When V4InC2S (space group P-6m2) is calculated with r2SCAN meta-GGA (remark: metallic, and in good metals electrons carry most of the heat), the Pugh's ratio B/G is 1.57, the compressional wave velocity is 7.21 km s⁻¹, the shear-wave speed c_s is 4.23 km s⁻¹, the v_m is 4.69 km s⁻¹, the Debye temperature (Θ_D) is 607 K and the minimum lattice thermal conductivity κ_min is 1.6 W/(m·K).

When Cu5InSi (space group P4/mmm) is calculated with r2SCAN meta-GGA (remark: metallic, and in good metals electrons carry most of the heat), the Pugh's ratio B/G is 3.06, the compressional wave velocity is 4.82 km s⁻¹, the shear-wave speed c_s is 2.30 km s⁻¹, the v_m is 2.58 km s⁻¹, the Debye temperature (Θ_D) is 321 K and the minimum lattice thermal conductivity κ_min is 0.91 W/(m·K).

When Nd12Re5C15 (space group P-62m) is calculated with r2SCAN meta-GGA (remark: metallic, and in good metals electrons carry most of the heat), the Pugh's ratio B/G is 1.87, the compressional wave velocity is 4.97 km s⁻¹, the shear-wave speed c_s is 2.77 km s⁻¹, the v_m is 3.09 km s⁻¹, the Debye temperature (Θ_D) is 354 K and the minimum lattice thermal conductivity κ_min is 0.87 W/(m·K).

We ran r2SCAN meta-GGA on La4Pd12Si (space group Im-3m) (remark: metallic, and in good metals electrons carry most of the heat) and found that its Pugh's ratio B/G is 4.79, its compressional wave velocity is 4.02 km s⁻¹, its shear-wave speed c_s is 1.63 km s⁻¹, its v_m is 1.84 km s⁻¹, its Debye temperature (Θ_D) is 207 K and its minimum lattice thermal conductivity κ_min is 0.58 W/(m·K).

We ran r2SCAN meta-GGA on RhZnIn2 (space group P6_3/mmc) (remark: metallic, and in good metals electrons carry most of the heat) and found that its Pugh's ratio B/G is 2.52, its compressional wave velocity is 4.40 km s⁻¹, its shear-wave speed c_s is 2.24 km s⁻¹, its v_m is 2.51 km s⁻¹, its Debye temperature (Θ_D) is 284 K and its minimum lattice thermal conductivity κ_min is 0.71 W/(m·K).

When InGaBi2 (space group C2/m) is calculated with r²SCAN+rVV10 (remark: metallic, and in good metals electrons carry most of the heat), the Pugh's ratio B/G is 2.17, the compressional wave velocity is 2.81 km s⁻¹, the shear-wave speed c_s is 1.50 km s⁻¹, the v_m is 1.68 km s⁻¹, the Debye temperature (Θ_D) is 165 K and the minimum lattice thermal conductivity κ_min is 0.35 W/(m·K).

When CuTe2Cl (space group P2_1/c) is calculated with r²SCAN+rVV10, the Pugh's ratio B/G is 1.78, the compressional wave velocity is 2.71 km s⁻¹, the shear-wave speed c_s is 1.54 km s⁻¹, the v_m is 1.71 km s⁻¹, the Debye temperature (Θ_D) is 169 K and the minimum lattice thermal conductivity κ_min is 0.36 W/(m·K).

We ran r2SCAN meta-GGA on CaZn2Ti2O7 (space group Imm2) and found that its Pugh's ratio B/G is 2.48, its compressional wave velocity is 6.31 km s⁻¹, its shear-wave speed c_s is 3.23 km s⁻¹, its v_m is 3.62 km s⁻¹, its Debye temperature (Θ_D) is 474 K and its minimum lattice thermal conductivity κ_min is 1.4 W/(m·K).